{"compound": "pristine TiN(100) after an uptake of 22.4 H atoms nm⁻²", "system": "recoil ejection of NH3 from the surface, kick along the outward normal to the group NH3 as a whole, which has 1 N-Ti bond to the surface and whose N lies 0.64 Å below the highest atom, 0.71 nm² cell at 0 K", "method": "r²SCAN molecular dynamics", "remark": "not checked against measurements; may be off, as the trajectory didn't conserve energy well", "estimated residual outward kinetic energy of NH3 after escape, for a recoil energy of 1.163 eV [eV]": 0.01}